Compound	Space group	System	Method	Result	measured
AgAlTe2	I-42d	Fe substituting for Al, 1 in 8	r2SCAN	a 6.367 Å; lattice constant c 12.09 Å; average nearest-neighbor distance at the 4-coordinate dopant site 2.603 Å; atomic volume change ΔΩ/Ω$_{0}$ -0.331 %	-
cation-ordered rock-salt lithium orthoniobate	-	Mo$_\text{Nb}$, 1 of 4 replaced	r2SCAN	a 8.381 Å; average nearest-neighbor distance at the 3-coordinate dopant site 1.875 Å; atomic volume change ΔΩ/Ω$_{0}$ -0.565 %	-
cubic ZrCoNiZn	F$\bar{4}$3m	-	PBEsol	a 5.985 Å	-
rhombohedral CsReCl$_{6}$	R$\bar{3}$	-	r2SCAN	a 9.442 Å; lattice constant c 8.922 Å; mass density 3.846 g/cm³; nearest-neighbor distance averaged over all atoms 2.486 Å; shortest interatomic distance 2.320 Å	-
hexagonal Sc$_{3}$P$_{2}$Bi	P6$_{3}$/mmc	Ti$_\text{Sc}$ (3-fold site), 1 of 18 replaced	r2SCAN	a 3.822 Å; lattice constant c 19.91 Å; average nearest-neighbor distance at the 3-coordinate dopant site 2.496 Å; atomic volume change ΔΩ/Ω$_{0}$ -0.997 %	-
tetragonal barium cuprate	P4/mmm	-	r2SCAN	a 3.967 Å; lattice constant c 3.831 Å	BaCuO2 (infinite-layer, P4/mmm): c = 4.08 Å (film, epitaxial on SrTiO3)
MnAuGa2	Pmma	-	PBEsol	a 6.461 Å; cell parameter along the b axis 2.792 Å; lattice constant c 6.705 Å; mass density 10.74 g/cm³; nearest-neighbor distance averaged over all atoms 2.553 Å; mean bond length at the Mn site for 12-fold coordination 2.683 Å	-
rhombohedral Ta$_{3}$TiVC$_{5}$	R3m	-	r2SCAN	a 3.109 Å; lattice constant c 37.69 Å	-
monoclinic Ag$_{2}$SbF$_{8}$	C2/m	-	r2SCAN	a 10.04 Å; cell parameter along the b axis 7.646 Å; lattice constant c 4.389 Å; mass density 4.838 g/cm³; nearest-neighbor distance averaged over all atoms 2.004 Å; angle β between the conventional lattice vectors a and c 94.19 degrees	-
monoclinic Ga$_{6}$P$_{4}$AsSb	Pm	Si$_\text{As}$, 1 of 4 replaced	r2SCAN	a 6.835 Å; cell parameter along the b axis 3.944 Å; lattice constant c 9.753 Å; average nearest-neighbor distance at the 4-coordinate dopant site 2.365 Å; atomic volume change ΔΩ/Ω$_{0}$ -0.311 %	-
HfNb3O6	R-3	Y substituting for Hf, 1 in 4	r2SCAN	a 8.224 Å; lattice constant c 14.46 Å; average nearest-neighbor distance at the 6-coordinate dopant site 2.220 Å; atomic volume change ΔΩ/Ω$_{0}$ 1.156 %	-
orthorhombic distrontium cuprate	Immm	Ru$_\text{Cu}$, 1 of 5 replaced	r2SCAN	a 3.519 Å; cell parameter along the b axis 3.954 Å; lattice constant c 12.71 Å; average nearest-neighbor distance at the 4-coordinate dopant site 1.948 Å; atomic volume change ΔΩ/Ω$_{0}$ 1.908 %	-
monoclinic Sc$_{2}$Zr$_{3}$C$_{4}$	C2/m	Nb$_\text{Zr}$ (6-fold site), 1 of 9 replaced	r2SCAN	a 11.02 Å; cell parameter along the b axis 3.312 Å; lattice constant c 8.200 Å; average nearest-neighbor distance at the 6-coordinate dopant site 2.306 Å; atomic volume change ΔΩ/Ω$_{0}$ -1.662 %	-
tetragonal RuCo$_{4}$Al$_{5}$	P4/mmm	-	r2SCAN	a 2.863 Å; lattice constant c 14.28 Å; mass density 6.691 g/cm³; nearest-neighbor distance averaged over all atoms 2.466 Å; shortest interatomic distance 2.447 Å	-
orthorhombic Ca$_{2}$MgCu$_{4}$Ga$_{3}$	C222	-	r2SCAN	a 5.892 Å; cell parameter along the b axis 5.904 Å; lattice constant c 10.39 Å	-
monoclinic ordered PbS$_{0.25}$Te$_{0.5}$Se$_{0.25}$	C2/m	-	HSE06	a 7.699 Å; cell parameter along the b axis 4.446 Å; lattice constant c 14.75 Å; mass density 7.983 g/cm³; nearest-neighbor distance averaged over all atoms 3.103 Å; mean bond length at the Se site for 6-fold coordination 3.096 Å	-